Crystal; System; Method; Remark; Theoretical gap of the thin slab with its surface states (after the step, with any gaseous product gone) [eV]
amorphous SiO2 functionalized with Si-CH3 at 4.1 groups per nm²; etch step (*O)3Si(CH3) + HF(g) + HF(g) → (*O)3SiF + CH4(g) + HF(g) (HF replacing CH3, with a second HF as the proton's relay), at the Si atom initially coordinated to three O at 1.62, 1.64 and 1.67 Å and one C at 1.85 Å, breaking the 1.85 Å bond, 1.45 nm² supercell; r2SCAN+rVV10; "may include the release of crowding strain; one patch of a glass that a learned potential made; one site of one small amorphous model"; 6.20